1. gaseous Al(N(CH3)2)(C2H5)2, 10 Pa in 100 Pa of N2: unimolecular rate theory on ωB97M-V//PBE0-D3(BJ) (remark: this method missed its lab check on main-group rates) log10(k_tot/s⁻¹) for one-step unimolecular decomposition at 100 °C -9.7, log10(k_tot/s⁻¹) for one-step unimolecular decomposition at 200 °C -4.8, log10(k_tot/s⁻¹) for one-step unimolecular decomposition at 300 °C -1.7, log10(k_tot/s⁻¹) for one-step unimolecular decomposition at 400 °C 0.6, T(k_tot = 0.01 s⁻¹) for one-step unimolecular decomposition 290 °C
2. gaseous IrO2, 10 Pa in 100 Pa of N2: unimolecular rate theory on r2SCAN-D4//PBE0-D3(BJ) (remark: the same calculation in ωB97M-V missed its lab check on main-group rates; the program warned about an electronic state) log10(k_tot/s⁻¹) for one-step unimolecular decomposition at 100 °C -57.6, log10(k_tot/s⁻¹) for one-step unimolecular decomposition at 200 °C -43.4, log10(k_tot/s⁻¹) for one-step unimolecular decomposition at 300 °C -34.2, log10(k_tot/s⁻¹) for one-step unimolecular decomposition at 400 °C -27.8
3. gaseous SiH3Br, 10 Pa in 100 Pa of N2: unimolecular rate theory on ωB97M-V//PBE0-D3(BJ) (remark: this method missed its lab check on main-group rates) log10(k_tot/s⁻¹) for one-step unimolecular decomposition at 100 °C -22.9, log10(k_tot/s⁻¹) for one-step unimolecular decomposition at 200 °C -15.5, log10(k_tot/s⁻¹) for one-step unimolecular decomposition at 300 °C -10.7, log10(k_tot/s⁻¹) for one-step unimolecular decomposition at 400 °C -7.3, T(k_tot = 0.01 s⁻¹) for one-step unimolecular decomposition 670 °C
4. gaseous Nb(CH3O)5, 10 Pa in 100 Pa of N2: unimolecular rate theory on ωB97M-V//PBE0-D3(BJ) (remark: this method missed its lab check on main-group rates; faster routes may be missing) log10(k_tot/s⁻¹) for one-step unimolecular decomposition at 100 °C -15.4, log10(k_tot/s⁻¹) for one-step unimolecular decomposition at 200 °C -7.9, log10(k_tot/s⁻¹) for one-step unimolecular decomposition at 300 °C -4.1, log10(k_tot/s⁻¹) for one-step unimolecular decomposition at 400 °C -1.6, T(k_tot = 0.01 s⁻¹) for one-step unimolecular decomposition 380 °C
5. gaseous BHBr2, 10 Pa in 100 Pa of N2: unimolecular rate theory on ωB97M-V//PBE0-D3(BJ) (remark: this method missed its lab check on main-group rates) log10(k_tot/s⁻¹) for one-step unimolecular decomposition at 100 °C -35.3, log10(k_tot/s⁻¹) for one-step unimolecular decomposition at 200 °C -25.4, log10(k_tot/s⁻¹) for one-step unimolecular decomposition at 300 °C -19.0, log10(k_tot/s⁻¹) for one-step unimolecular decomposition at 400 °C -14.5
6. gaseous CH3CH2OH, 10 Pa in 100 Pa of N2: unimolecular rate theory on ωB97M-V//PBE0-D3(BJ) (remark: this method missed its lab check on main-group rates) log10(k_tot/s⁻¹) for one-step unimolecular decomposition at 100 °C -24.5, log10(k_tot/s⁻¹) for one-step unimolecular decomposition at 200 °C -16.4, log10(k_tot/s⁻¹) for one-step unimolecular decomposition at 300 °C -11.2, log10(k_tot/s⁻¹) for one-step unimolecular decomposition at 400 °C -7.5, T(k_tot = 0.01 s⁻¹) for one-step unimolecular decomposition 630 °C
7. gaseous Al(C2H5)F2, 10 Pa in 100 Pa of N2: unimolecular rate theory on ωB97M-V//PBE0-D3(BJ) (remark: this method missed its lab check on main-group rates) log10(k_tot/s⁻¹) for one-step unimolecular decomposition at 100 °C -11.3, log10(k_tot/s⁻¹) for one-step unimolecular decomposition at 200 °C -6.3, log10(k_tot/s⁻¹) for one-step unimolecular decomposition at 300 °C -3.0, log10(k_tot/s⁻¹) for one-step unimolecular decomposition at 400 °C -0.6, T(k_tot = 0.01 s⁻¹) for one-step unimolecular decomposition 340 °C
8. gaseous Si(CH3)3(OH), 10 Pa in 100 Pa of N2: unimolecular rate theory on r2SCAN-D4//PBE0-D3(BJ) (remark: the same calculation in ωB97M-V missed its lab check on main-group rates; faster routes may be missing) log10(k_tot/s⁻¹) for one-step unimolecular decomposition at 100 °C -21.3, log10(k_tot/s⁻¹) for one-step unimolecular decomposition at 200 °C -14.1, log10(k_tot/s⁻¹) for one-step unimolecular decomposition at 300 °C -9.4, log10(k_tot/s⁻¹) for one-step unimolecular decomposition at 400 °C -6.0, T(k_tot = 0.01 s⁻¹) for one-step unimolecular decomposition 580 °C
9. gaseous Mo((CH3)3CN)2(N(CH3)2)2, 10 Pa in 100 Pa of N2: unimolecular rate theory on PBE0-D3(BJ) (remark: the same calculation in ωB97M-V missed its lab check on main-group rates) log10(k_tot/s⁻¹) for one-step unimolecular decomposition at 100 °C -11.5, log10(k_tot/s⁻¹) for one-step unimolecular decomposition at 200 °C -5.2, log10(k_tot/s⁻¹) for one-step unimolecular decomposition at 300 °C -2.0, log10(k_tot/s⁻¹) for one-step unimolecular decomposition at 400 °C 0.5, T(k_tot = 0.01 s⁻¹) for one-step unimolecular decomposition 300 °C
10. gaseous Ta(N(CH3)2)5, 10 Pa in 100 Pa of N2: unimolecular rate theory on ωB97M(2)//PBE0-D3(BJ) (remark: the same calculation in ωB97M-V missed its lab check on main-group rates) log10(k_tot/s⁻¹) for one-step unimolecular decomposition at 100 °C -6.4, log10(k_tot/s⁻¹) for one-step unimolecular decomposition at 200 °C -2.1, log10(k_tot/s⁻¹) for one-step unimolecular decomposition at 300 °C 0.7, log10(k_tot/s⁻¹) for one-step unimolecular decomposition at 400 °C 2.7, T(k_tot = 0.01 s⁻¹) for one-step unimolecular decomposition 205 °C
11. gaseous CH2CHOH, 10 Pa in 100 Pa of N2: unimolecular rate theory on CCSD(T)//PBE0-D3(BJ) (remark: the same calculation in ωB97M-V missed its lab check on main-group rates; faster routes may be missing) log10(k_tot/s⁻¹) for one-step unimolecular decomposition at 100 °C -32.7, log10(k_tot/s⁻¹) for one-step unimolecular decomposition at 200 °C -22.7, log10(k_tot/s⁻¹) for one-step unimolecular decomposition at 300 °C -16.1, log10(k_tot/s⁻¹) for one-step unimolecular decomposition at 400 °C -11.5, T(k_tot = 0.01 s⁻¹) for one-step unimolecular decomposition 800 °C
12. gaseous Al(C2H5)2(acac), 10 Pa in 100 Pa of N2, acac: acetylacetonate: unimolecular rate theory on ωB97M-V//PBE0-D3(BJ) (remark: this method missed its lab check on main-group rates) log10(k_tot/s⁻¹) for one-step unimolecular decomposition at 100 °C -18.7, log10(k_tot/s⁻¹) for one-step unimolecular decomposition at 200 °C -11.9, log10(k_tot/s⁻¹) for one-step unimolecular decomposition at 300 °C -7.4, log10(k_tot/s⁻¹) for one-step unimolecular decomposition at 400 °C -3.7, T(k_tot = 0.01 s⁻¹) for one-step unimolecular decomposition 455 °C